With AM05, we obtain for HfZrCoNi (Amm2) (+2% biaxial strain in the (001) plane, other dimensions held) a density of states within about 0.2 eV of the Fermi level of 0.842 states/eV per atom and a mean Fermi velocity of 2.935 10⁵ m/s.

Calculations on TiPt₄Al₃ (P4/mmm) with PBEsol+DMFT yield a largest lasting moment of a d shell in the paramagnet of 0.157 μB, a largest instantaneous moment of a d shell of 1.546 μB and a mass enhancement of the quasiparticles of 1.077.